We ran r2SCAN on Ca3Al3P (space group P21/m, #11) and found that its ħω_p (intraband, unscreened) is 2.60 eV, its lowest unscreened intraband plasma energy over electric-field directions is 0.75 eV, its ħω of the lowest plasmon is 12.98 eV, its solar absorptivity of the opaque material is 49 %, its light transmittance τ_v of a 10 nm layer is 21 % and its spectral width of the hyperbolic regime is 0.76 eV.